Simulation summary

Formula & Space group & Method & Remark & Formation energy [eV/atom] & measured \\
\hline
NaBa2Sr2Ta3O12 & Fmmm & r2SCAN meta-GGA & - & -3.2 & - \\
UPt2Sn & P63/mmc & GGA-PBEsol & - & -0.4 & - \\
La4Fe4Si5Ge3 & Cm & HSE06 hybrid DFT & doubtful: it includes the strain energy of another functional's geometry & -0.3 & - \\
In5Al2NP6 & Cm & GGA-PBEsol & - & -0.2 & - \\
ScTiRu6B & F-43m & GGA-PBEsol & - & -0.2 & - \\
Ba2As & I4/mmm & HSE06 hybrid DFT & doubtful: it includes the strain energy of another functional's geometry & -1.0 & - \\
Rb2LiCdF6 & Fm-3m & SevenNet-0 (machine-learned potential) & - & -2.4 & - \\
Pb6STe5 & P-3m1 & HSE06 hybrid DFT & - & -0.5 & - \\
La2YNi & Pnma & GGA-PBEsol & - & -0.2 & - \\
breyite (CaSiO3) & P-1 & AM05 & doubtful: it includes the strain energy of another functional's geometry & -3.0 & formation enthalpy -378.6 kcal/mol, or -3.284 eV/atom (β (wollastonite), 298 K) \\
SrAgAl2Si & Imm2 & DFT-LDA & doubtful: it includes the strain energy of another functional's geometry & -0.4 & - \\
Ta3W2Mo & P3m1 & rev-vdW-DF2 & doubtful: it includes the strain energy of another functional's geometry & -0.1 & - \\